Calculated properties

* CuAu-type InGaAs$_{2}$: PBEsol cell volume per atom 25 A^3/atom
* WMoP2As2 in Cm: PET-MAD-S 1.6 (machine-learned potential) (remark: without LO-TO splitting) highest Γ-point phonon frequency 390 cm⁻¹